Computed values

Formula & Space group & System & Theory & Remark & Result \\
\hline
quartz (SiO$_2$) & #154 & P–Sn defect pair (P$_\text{Si}$–Sn$_\text{Si}$), total magnetic moment 0 μB for q = +1 and 1 μB for q = 0 & DD-r2SCAN & one vibration describes it poorly; such values missed their lab check & electron–phonon coupling strength (Huang–Rhys factor) in charge state +1, from the geometry of charge state 0 100; effective harmonic phonon energy of the q = +1 potential energy curve in the +1/0 configuration coordinate diagram 20 meV; electron–phonon coupling strength (Huang–Rhys factor) in charge state 0, from the geometry of charge state +1 69; effective harmonic phonon energy of the q = 0 potential energy curve in the +1/0 configuration coordinate diagram 26 meV; full width at half maximum of the emission band at 0 K for hole capture at charge 0 0.64 eV \\
baddeleyite-type HfO$_2$ & - & Sc–vacancy defect pair (Sc$_\text{Hf}$–V$_\text{O}$), charge +1, on the O site with 3 Hf at 2.04 to 2.14 Å, atom: O with 2 Hf at 2.00 to 2.10 Å and 1 Sc at 2.14 Å, 2.1 Å from the defect & r2SCAN ΔSCF & such values missed their lab check & O 1s BE shift referenced to the same crystallographic site in the pristine host 0.20 eV; O 1s core-level shift with respect to the site-averaged pristine bulk value -0.04 eV; O 1s initial-state CLS vs. the equivalent site in defect-free bulk 0.29 eV; final-state contribution to the O 1s core-level shift relative to the same site in the perfect crystal -0.09 eV \\